Calculated properties

[DFT (PBEsol)] dimolybdenum nitride (R3̄m): electronic DOS in a window of about ±0.2 eV centered on the Fermi energy = 0.575 states/eV per atom, Fermi velocity averaged over the Fermi surface = 4.029 10⁵ m/s
[DFT (PBEsol)] BiPd (P63/mmc), +0.8% uniaxial strain along [1-100]: electronic DOS in a window of about ±0.2 eV centered on the Fermi energy = 0.484 states/eV per atom, Fermi velocity averaged over the Fermi surface = 8.481 10⁵ m/s, energy difference ΔE with respect to the unstrained lattice = 0.232 meV per atom, σ_uniaxial (tensile > 0) = 0.402 GPa